First-principles data

compound, space group, experimental value, method, energy of formation [eV per atom]
Sr2RhAg3Sn4, P-4m2, -, r²SCAN, -0.41
Mg2Pd8Al, C2/m, -, r²SCAN, -0.54
CoGa2Se4, P-3m1, -, r2SCAN+rVV10, -0.56
SrAuIn2, P21/m, -, r²SCAN, -0.56
CsMnNpCl6, Imma, -, r2SCAN+U, -2.09
RbFeNbTe3, P21/m, -, r2SCAN+rVV10, -0.62
NbC, P63/mmc, "NbC (B1, Fm-3m): formation enthalpy = -33.7 kcal/mol (298 K)", r²SCAN, -0.62
Ni2Pt5Ga, Pbam, -, r²SCAN, -0.28
MnCoNi14, Amm2, -, r²SCAN, -0.02
Rh2Ir7, P-31m, -, r²SCAN, -0.02
TlPuSn2Cl8, P-1, -, r2SCAN+rVV10, -1.59
MgNiVO(PO4)2, Pnma, -, r2SCAN+U, -2.46
ErYNCl3, C2/m, -, r2SCAN+rVV10, -2.54
Rb2TlLaBr6, P21/c, -, r2SCAN+rVV10, -1.89
RbAg2ZrBr8, P-1, -, r2SCAN+rVV10, -1.13
Heusler TmAg2In, -, -, r²SCAN, -0.40